| Crystal | Space group | Functional | Remark | E_form [eV/atom] |
|---|---|---|---|---|
| PbSi4C4Sn | Imm2, No. 44 | PBE+D3(BJ) | doubtful: it includes the strain energy of another functional's geometry | 0.22 |